Computed values

## Ba2Ga3Si in P6/mmm
GGA-PBEsol results
remark: without LO-TO splitting
highest phonon wavenumber at q = 0 (without LO–TO splitting): 316 1/cm

## CrSi2 in I4/mmm
HSE06 results
min. optical phonon freq. at Γ (imag. as negative): 318.4 1/cm

## TiAl3N4 in Pm-3m
PET-OMAD-S (machine-learned potential) results
bulk elastic modulus: 258 GPa

## FrCdCl3 in P63/mmc
r²SCAN+SOC results
remark: doubtful
hole effective mass m_h* harmonically averaged over directions: 1.548 m_0

## TlInS in Cmcm, -2.4% biaxial strain in the (001) plane, other dimensions held
r²SCAN results
mean nearest-neighbour (NN) spacing: 2.734 angstrom
minimum first-shell coordination distance d_min of S: 2.579 angstrom
first-shell S bond distance (max.): 2.579 angstrom

## HfZrMoAu in F-43m
r²SCAN+rVV10 results
heat of formation: -0.28 eV atom⁻¹

## CdZn4S2Te3 in R3m
rVV10+U results
hole effective mass m_h* harmonically averaged over directions: 0.195 m_0

## Na2In3Br4Cl in C2/m
PET-MAD-S 1.6 (machine-learned potential) results
isotropic shear modulus μ (Hill approximation): 7.64 GPa
Young's modulus (Voigt–Reuss–Hill average): 20.01 GPa
maximum phonon frequency at Γ (simulation cell): 168.3 1/cm
ΔH_mix relative to Na2In3Br5 (C2/m) and Na2In3Cl5 (C2/m): 6.006 meV atom⁻¹
Poisson's ratio from the Hill-averaged bulk and shear moduli: 0.309
longitudinal sound velocity v_l (polycrystalline): 2.647 km/s

## InGaSb in P63/mmc
r²SCAN results
heat of formation: 0.10 eV atom⁻¹

## GaB4As4Sb in Imm2
GGA-PBEsol results
remark: without LO-TO splitting
highest phonon wavenumber at q = 0 (without LO–TO splitting): 663 1/cm

## BiSeBr in P21/m
r²SCAN+D3(BJ) results
min. optical phonon freq. at Γ (imag. as negative): 37.37 1/cm

## RuZnGaAl in F-43m
HSE06 results
min. optical phonon freq. at Γ (imag. as negative): 98.94 1/cm